According to MACE-MPA-0 (machine-learned potential), Ba2TiRuO6 (space group P4/mmm) has a cell volume per atom of 13 A^3/atom. At the LDA level, an Al-for-vanadium substitution in MoVS$_{4}$ (space group P-6m2, No. 187) (1-in-4 replacement) (remark: doubtful: it includes the strain energy of another functional's geometry) shows a substitutional energy of 2.5 eV.